surface-bound SiH₃SiH on (101̄1)-oriented hexagonal MoSi₂ with silicon termination by rev-vdW-DF2 (remark: the surface itself rearranges; some starts fell apart, so it may be short-lived) -> minimum Si-Si bond length between adsorbate and surface 2.29 Å, shortest adsorbate-to-substrate Si–Mo bond distance 2.49 Å, shortest adsorbate-to-substrate H–Mo bond distance 1.79 Å, longest intra-adsorbate Si-H bond length 1.80 Å, length of the Si–Si bond in the adsorbed state 2.38 Å
the gas-phase dissociative electron attachment e⁻ + Ta(OMe)4 → Ta(OMe)3 + OCH3⁻ by ωB97M-V//ωB97X-D3(BJ) (remark: not checked against measurements) -> thermochemical threshold at 0 K 2.26 eV
a Si vacancy near the interface of pseudomorphic Si0.75Ge0.25 on Si(001), 0.7 Å into the Si from interface 1, at a site bonded to 4 Si, Fermi level at the VBM of Si0.75Ge0.25, against Si by r²SCAN (remark: one site in one model; not checked against measurements) -> defect formation energy in charge state -2 4.50 eV
Cl_Si substitutional defect at the coincidence-site-lattice interface of Si-terminated CoSi₂(111) and Ti(0001), one solute atom per 0.86 nm², matched at 7:12 surface cells, rotated by 10.9°, Ti strained by -2.2% and -2.2% by GGA-PBEsol (remark: the same calculation in r2SCAN missed its lab check; an idealized interface, with no sites tried inside the Ti; the partner has distorted; the fracture surfaces are metastable; the interface was relaxed in a higher electronic state; the conductor would break within itself first) -> free-surface minus interface segregation energy per solute atom (Rice-Wang, negative = embrittling), with the solute on the CoSi₂ fracture surface -0.98 eV
α-cristobalite SiO2(101) with 4.9 NH2 per nm², band of the rock of NH2 bonded to Si (2 modes per cell) at the reacting site after the step N-H* + Hf(NEtMe)4 → N-Hf(NEtMe)3* + HNEtMe, 1.6 nm² cell by r²SCAN+rVV10 (remark: such values missed their lab check in r2SCAN+rVV10; one of several forms of this termination; the product may have lower forms) -> position of the band's lowest-lying mode in the harmonic approximation 890 cm-1, highest harmonic frequency in the band 898 cm-1, harmonic vibrational frequency for an electric field normal to the surface 890 cm-1, harmonic vibrational wavenumber for polarisation in the surface plane 895 cm-1
Zr(NMe2)4 adsorbed on bare α-Al2O3(0001), coverage 0.73 per nm², intact by HSE06-D3//r²SCAN+rVV10 (remark: not checked against measurements) -> Ead (negative values indicate attraction to the surface) -6.64 eV
reaction Rh(hfac)* → Rh* + hfac* on Rh(111), hfac: hexafluoroacetylacetonate by harmonic transition-state theory on RPBE//rev-vdW-DF2 -> log10(kf/s⁻¹) at 200 °C 6.4, log10(kf/s⁻¹) at 300 °C 7.4, log10(kf/s⁻¹) at 400 °C 8.1, log10 of the reverse rate constant in s⁻¹ at 300 °C, per site at unit coverages 9.6
fragmentation of an isolated GeH(CF₃) molecule into GeH⁻ and CF₃ upon electron attachment by ωB97M-V//ωB97X-D3(BJ) (remark: not checked against measurements) -> thermochemical threshold at 0 K 1.68 eV
V_O near the a-HfO₂/1L-WS₂ interface, 6.1 Å into the amorphous HfO2 from interface 1, at a site bonded to 3 Hf by HSE06+D3(BJ) (remark: one site in one model) -> net spin polarization N↑ − N↓ in charge state +2 0.00 μ_B, R_min(Hf-Hf) across the vacancy (charge +2) 3.63 Å
Se diffusion along the Σ5 (310)[001] symmetric tilt grain boundary in fcc Ag by GGA-PBEsol (remark: the same calculation in r2SCAN missed its lab check; may depend on the cell's width) -> activation energy for diffusion along [001] (including any defect formation energy) 0.68 eV, minimum activation energy over directions, referenced to bulk diffusion -0.80 eV, segregation-corrected activation energy difference, Qgb + E_seg − Q_bulk (easiest direction) -1.31 eV
Mo–Bi pair (neutral atoms, isolated), lowest electronic state found by scalar-relativistic r²SCAN -> highest occupied molecular orbital (HOMO) energy at r = 0.4 Å -2.98 eV, highest occupied molecular orbital (HOMO) energy at r = 0.45 Å -3.06 eV, highest occupied molecular orbital (HOMO) energy at r = 0.5 Å -4.29 eV, highest occupied molecular orbital (HOMO) energy at r = 0.6 Å -4.03 eV, highest occupied molecular orbital (HOMO) energy at r = 0.7 Å -4.11 eV, highest occupied molecular orbital (HOMO) energy at r = 0.8 Å -4.10 eV
OH⁻-mediated In–N bond scission in the InN model cluster In(OH)₂(H₂O)-NHIn(OH)₂(H₂O) in water, 3 further explicit waters, etchant at 1 mol/L, hydrolysis by LC-ωPBE-D3(BJ)/SMD//B3LYP-D4 (remark: this method missed its lab check; the change with temperature is unreliable; the metal has fewer neighbors than in many solids, so may react far more easily than its film; the metal may hold too few waters; ωB97M-V's barriers on metals are below measured ones; forms with a further bridge, which can be much lower, were left out) -> log10 of the per-bond transition state theory rate in s⁻¹ at 80 °C in 1 M etchant 4.5
non-crystalline Si₂N₂O, reaction Si-O + HCl → Si-Cl + H-O of one molecule with one Si-O bond, at one 1.6 Å bond picked as typical, with the attacked Si bonded to 3 O and 1 N, and the leaving O to 2 Si at an angle of 145° to the bond by PBE0-D3(BJ) on r²SCAN+rVV10 geometries (remark: a learned potential made the glass; the attacked bond doesn't fully break) -> theoretical Γ-point band gap of the cell at the transition state 4.67 eV, theoretical Γ-point electronic gap of the cell in the reaction's final state 5.05 eV
wurtzite Al₀.₆₇Sc₀.₃₃N with 16.7% B on the cation sublattice, (0001) film at 0% biaxial strain, one quasi-random Al24Sc16B8N48 cell by r²SCAN+rVV10 -> mean basal-plane Born effective charge of Al (⊥ c) 2.64 e, mean transverse (Born) effective charge Z*T of Al for displacement and polarization along c 2.80 e, mean basal-plane Born effective charge of Sc (⊥ c) 3.17 e, mean transverse (Born) effective charge Z*T of Sc for displacement and polarization along c 3.40 e, mean basal-plane Born effective charge of B (⊥ c) 2.49 e, mean transverse (Born) effective charge Z*T of B for displacement and polarization along c 2.20 e
monoclinic ZrO2 in P21/c, Si on Zr's site next to interstitial F, charge -1, atom: Si with 1 F at 1.54 Å, 3 O at 1.60 to 1.63 Å and 1 Zr at 2.83 Å, part of the defect by HSE06 ΔSCF on r²SCAN geometries (remark: such values missed their lab check; the frozen core may make Si's shifts 10 to 20% too large) -> Si 2p XPS chemical shift vs. Si on the Zr site (q = 0) -0.42 eV
gas-phase reaction AlH2(OMe) → AlH(OMe) + H by ωB97M(2)//PBE0-D3(BJ) (remark: not checked against measurements) -> bond dissociation enthalpy (BDE) at 298 K 355.5 kJ mol⁻¹
AlLuNi in P6̄2m, r2SCAN structure by LAK + Boltzmann transport with a constant mean free path (remark: the same calculation in r2SCAN missed its lab check; a component's sign depends on the scattering that is assumed; so anisotropic that a polycrystal's value can lie far from the mean) -> ordinary low-field Hall coefficient RH for B ∥ a at 295 K (negative for electrons) 0.709 ×10⁻¹⁰ m³/C, weak-field ordinary Hall constant at 295 K for a c-axis field (positive if hole-like) -0.368 ×10⁻¹⁰ m³/C, ordinary RH at 295 K (low-field limit, directional average, negative if electron-like) 0.350 ×10⁻¹⁰ m³/C
gaseous AsEt2, name: diethylarsenic by PBE0-D3(BJ)//ωB97X-D3(BJ) -> adiabatic ionization energy 7.37 eV
V in place of Mo in free-standing 2H-MoTe₂ (monolayer) by rev-vdW-DF2 -> equilibrium charge state at midgap -1 e
V_O defect in a stack of m-HfO₂(010) sandwiched between TiN(001) electrodes, with added O at an areal density of 3.7 nm⁻², 4.7 Å from the electrode's outer plane at interface 2, in the monoclinic HfO2, at a site bonded to 3 Hf, 9.4×10¹³ per cm² by LAK (remark: one site in one model; only metastable here; includes a wider rearrangement of the stack; not checked against measurements) -> E_form (EF = electrode Fermi level, μ referenced to molecular O₂) 6.30 eV, ΔE_scav for this O taking an inner N site of the electrode, with the N displaced towards or into the interface, negative if favorable 7.57 eV, oxygen scavenging energy of this site, with the O filling an existing N vacancy of the electrode (negative = favorable) 2.12 eV, energy cost of taking O from this site to the nearer interface (negative = energy gain) 4.03 eV
wurtzite AlN in P6₃mc, H interstitial (Hᵢ), net spin 1 μB at charge 0 and 0 μB at charge -1 by DD-r²SCAN + one-dimensional multiphonon theory with HSE06 coupling (remark: one charge is never the lowest (negative U); other routes probably dominate; such values missed their lab check badly, and real capture can be far faster) -> direct multiphonon-emission cross section for valence-band hole capture at room temperature, q = -1 4.2e-21 cm²
gas-phase dissociation SnCl4(NMe3)⁻ → SnCl4⁻ + NMe3 by ωB97M-V//ωB97X-D3(BJ) (remark: not checked against measurements) -> dissociation energy at 0 K 0.47 eV
gaseous CF3CH2CF3, name: 1,1,1,3,3,3-hexafluoropropane by binary-encounter-Bethe (BEB) theory on Hartree-Fock orbitals with an ωB97M-V threshold (remark: not checked against measurements; its ionization threshold is unsure) -> electron-impact ionization rate constant (Maxwellian EEDF, Te = 2 eV) 1.2e-17 m³/s, electron-impact ionization rate constant (Maxwellian EEDF, Te = 3 eV) 2.4e-16 m³/s, electron-impact ionization rate constant (Maxwellian EEDF, Te = 5 eV) 3.4e-15 m³/s, electron-impact ionization rate constant (Maxwellian EEDF, Te = 10 eV) 3.3e-14 m³/s
single interstitial Mo atom in a-HfAl₂O₅, charge 0, mean over cells' lowest sites by HSE06 on r²SCAN geometries (remark: not checked against measurements; a learned potential made the glass; the glass settled further in some cells) -> E_sol (ref. free Mo atom) -0.86 eV